{"compound": "Hf3ZrW2Si6C12", "space_group": "P31m", "method": "PET-OMat-S (machine-learned potential)", "ΔE_f [eV atom⁻¹]": 0.01}
{"compound": "Mg4La4BiSb3O2", "space_group": "Amm2", "method": "MACE-MPA-0 (machine-learned potential)", "ΔE_f [eV atom⁻¹]": -1.38}
{"compound": "La3Al2", "space_group": "P4/mbm", "method": "DFT-PBEsol", "ΔE_f [eV atom⁻¹]": -0.23}
{"compound": "TiCr3Te8", "space_group": "R-3m", "method": "PET-OMat-S (machine-learned potential)", "remark": "doubtful: it includes the strain energy of another functional's geometry", "ΔE_f [eV atom⁻¹]": -0.31}
{"compound": "Sc3Zr3MnSb2", "space_group": "P-62m", "method": "DFT-HSE06", "ΔE_f [eV atom⁻¹]": -0.55}
{"compound": "celestite (strontium sulfate)", "method": "DFT-r2SCAN", "ΔE_f [eV atom⁻¹]": -2.43, "expt.": "formation enthalpy -1453.2 kJ/mol (celestite, 298 K)"}
{"compound": "TlCuBiCl₆", "space_group": "C2", "method": "DFT-HSE06", "ΔE_f [eV atom⁻¹]": -0.94}
{"compound": "Y₂Sc₂BiTe₃", "space_group": "Cmmm", "method": "SOGGA11", "ΔE_f [eV atom⁻¹]": -1.45}
{"compound": "CrGe₂F₆", "space_group": "P1̄", "method": "r2SCAN+rVV10", "ΔE_f [eV atom⁻¹]": -2.36}
{"compound": "KNaCd2Sb2", "space_group": "P-3m1", "method": "r2SCAN+rVV10", "remark": "doubtful: it includes the strain energy of another functional's geometry", "ΔE_f [eV atom⁻¹]": -0.44}
{"compound": "LaPd₃In₂", "space_group": "P6₃/mmc", "method": "optB88-vdW", "ΔE_f [eV atom⁻¹]": -0.70}
{"compound": "RuRh₄Al₅", "space_group": "P4/mmm", "method": "r2SCAN+SOC", "remark": "doubtful: it includes the strain energy of another functional's geometry", "ΔE_f [eV atom⁻¹]": -1.10}
{"compound": "ZrTi₂Te₆", "space_group": "P3̄1m", "method": "vdW-DF3-opt2", "ΔE_f [eV atom⁻¹]": -0.77}
{"compound": "Mn2AuC", "space_group": "R-3m", "method": "BEEF-vdW", "remark": "doubtful: it includes the strain energy of another functional's geometry", "ΔE_f [eV atom⁻¹]": -0.02}
{"compound": "Cs₂CaZn₂Se₂S₂", "space_group": "C2/m", "method": "DFT-HSE06", "ΔE_f [eV atom⁻¹]": -1.36}
{"compound": "CoNi₂Si₃", "space_group": "P2₁/m", "method": "DFT-HSE06", "remark": "doubtful: it includes the strain energy of another functional's geometry", "ΔE_f [eV atom⁻¹]": -0.42}